| formula | symmetry | system | method | remark | result |
|---|---|---|---|---|---|
| hexagonal Si$_{2}$Y | - | - | DFT (LDA) | - | lowest zone-center optical phonon frequency (negative if imaginary) 138.3 cm^-1 |
| monoclinic As$_{2}$BrClSr$_{4}$ | P2/m | +1% biaxial strain in the (100) plane | DFT (PBEsol) | - | lowest zone-center optical phonon frequency (negative if imaginary) 49.17 cm^-1 |
| orthorhombic Mo$_{2}$TaW | Cmmm | - | DFT (PBEsol) | - | lowest zone-center optical phonon frequency (negative if imaginary) 86.45 cm^-1; λ$_{ep}$ 0.213; conduction-electron mean free path at 300 K 22.18 nm |
| rhombohedral AlCoNi$_{2}$ | R$\bar{3}$m | - | PET-OMat-S (machine-learned potential) | - | lowest zone-center optical phonon frequency (negative if imaginary) 103.9 cm^-1 |
| orthorhombic HfV$_{5}$ | Cmmm | - | DFT (PBEsol) | - | lowest zone-center optical phonon frequency (negative if imaginary) 49.24 cm^-1 |
| monoclinic In$_{2}$Si | C2/m | - | DFT (PBEsol) | - | lowest zone-center optical phonon frequency (negative if imaginary) 18.52 cm^-1 |
| orthorhombic Ga$_{3}$Hf$_{2}$Ir$_{3}$Mg$_{3}$Ti | Imm2 | +1.2% biaxial strain in the (001) plane | DFT (PBEsol) | - | lowest zone-center optical phonon frequency (negative if imaginary) 59.78 cm^-1 |
| hexagonal As$_{3}$GaNi$_{4}$ | P$\bar{6}$m2 | - | PET-OMat-S (machine-learned potential) | - | lowest zone-center optical phonon frequency (negative if imaginary) 81.16 cm^-1 |
| trigonal BaBr$_{6}$Ca$_{2}$ | P$\bar{3}$1m | +1.2% uniaxial strain along [0001] | hybrid DFT (HSE06) | - | lowest zone-center optical phonon frequency (negative if imaginary) 29.57 cm^-1 |
| Co3V2O8 | P-1 | - | DFT (r2SCAN) | - | lowest zone-center optical phonon frequency (negative if imaginary) 63.41 cm^-1 |
| hexagonal AlC$_{2}$Nb$_{4}$Sn | P$\bar{6}$m2 | - | PET-OMAD-S (machine-learned potential) | - | lowest zone-center optical phonon frequency (negative if imaginary) 74.18 cm^-1 |
| orthorhombic Ca$_{3}$SeTe$_{2}$ | Immm | - | DFT (r2SCAN) | - | lowest zone-center optical phonon frequency (negative if imaginary) 78.58 cm^-1 |
| rhombohedral Nb$_{3}$Ta$_{2}$Ti | R$\bar{3}$m | on the lattice of Ta2Nb3V | PET-OMat-S (machine-learned potential) | - | lowest zone-center optical phonon frequency (negative if imaginary) 85.73 cm^-1 |
| hexagonal AlB$_{8}$Cd$_{2}$Ta | P6/mmm | - | hybrid DFT (HSE06) | - | lowest zone-center optical phonon frequency (negative if imaginary) -58.05 cm^-1 |
| FeRhCoSi | F-43m | - | hybrid DFT (HSE06) | - | lowest zone-center optical phonon frequency (negative if imaginary) 222.5 cm^-1 |
| Ru2Al2Ge | P-3m1 | - | hybrid DFT (HSE06) | - | lowest zone-center optical phonon frequency (negative if imaginary) 98.46 cm^-1 |
| Sr2NiCuSb2 | P-6m2 | - | hybrid DFT (HSE06) | - | lowest zone-center optical phonon frequency (negative if imaginary) 61.43 cm^-1 |
| MgZrZn | P4/nmm | - | PET-MAD-S 1.6 (machine-learned potential) | doubtful: it relaxed to a cell whose proportions differ from the given one's by over 8% | lowest zone-center optical phonon frequency (negative if imaginary) 82.32 cm^-1 |
| tetragonal Ag$_{4}$Rh | I4/m | +1.2% uniaxial strain along [001] | DFT (r2SCAN) | - | lowest zone-center optical phonon frequency (negative if imaginary) 106.2 cm^-1 |
| hexagonal BN | - | +3% shear strain between [1-100] and [0001] | rVV10 | - | lowest zone-center optical phonon frequency (negative if imaginary) 45.79 cm^-1 |
| orthorhombic Al$_{2}$In$_{2}$Sb$_{5}$Tl | Imm2 | - | DFT (LDA) | - | lowest zone-center optical phonon frequency (negative if imaginary) 25.94 cm^-1 |
| rhombohedral Cl$_{6}$CrMg | R$\bar{3}$ | - | DFT (r2SCAN) | - | lowest zone-center optical phonon frequency (negative if imaginary) 107.7 cm^-1 |
| orthorhombic ordered Ge$_{0.8}$Sn$_{0.2}$Te | Immm | - | DFT (PBEsol) | - | lowest zone-center optical phonon frequency (negative if imaginary) -72.83 cm^-1 |
| monoclinic AsAuO$_{5}$Zr | C2/c | - | DFT (r2SCAN) | - | lowest zone-center optical phonon frequency (negative if imaginary) -137.7 cm^-1; average electronic part of the relative permittivity 4.203; directionally averaged long-wavelength refractive index 2.050 |